Computed values

Within r²SCAN+rVV10, CeP [Fm-3m] is found to have a ΔHf of -1.74 eV/atom.

Within r²SCAN+rVV10, Bi2S3 [R-3m] is found to have a ΔHf of -0.42 eV/atom. Experimentally, Bi2S3 (orthorhombic, Pnma) has a formation enthalpy of -143.1 kJ/mol (298 K).

InSiSe3 [R-3] was studied in HSE06+D3, where its ΔHf equals -0.60 eV/atom.

Within r²SCAN+rVV10, AgAl3As2Te2 [Pm] is found to have a ΔHf of -0.43 eV/atom.

Within r2SCAN, AsHgNaO4 [Cmcm] is found to have a ΔHf of -1.33 eV/atom.

CaGd4O7 [P-1] was studied in HSE06, where its ΔHf equals -3.42 eV/atom.

Pd4CuIn [C2/m] was studied in r2SCAN, where its ΔHf equals -0.31 eV/atom.

La4Ru [Pnma] was studied in r²SCAN+rVV10, where its ΔHf equals -0.14 eV/atom.

Within r²SCAN+rVV10, CrNbTe5 [P21/m] is found to have a ΔHf of -0.42 eV/atom.

Within r2SCAN, MgCr2Se4 [Fd-3m] is found to have a ΔHf of -1.04 eV/atom.

Within r2SCAN, I5InSn2 [I4/mcm] is found to have a ΔHf of -0.51 eV/atom.

FeB2 [Pnma] was studied in r²SCAN+rVV10, where its ΔHf equals -0.16 eV/atom.